Calculated properties

compound & space group & system & functional & binding energy (positive if they attract) (C_O(+3) + Ta_Hf(+1) → C_O–Ta_Hf(+4)) [eV] & binding energy (positive if they attract) (C_O(+2) + Ta_Hf(+1) → C_O–Ta_Hf(+3)) [eV] & binding energy (positive if they attract) (C_O(+1) + Ta_Hf(+1) → C_O–Ta_Hf(+2)) [eV] & binding energy (positive if they attract) (C_O(-2) + Ta_Hf(+1) → C_O–Ta_Hf(-1)) [eV] & binding energy (positive if they attract) (C_O(-2) + Ta_Hf(0) → C_O–Ta_Hf(-2)) [eV] \\
\hline
monoclinic HfO2 & P21/c & C on O's site next to Ta on Hf's site & PBE0 & -0.42 & 0.10 & 0.38 & 1.35 & 0.37 \\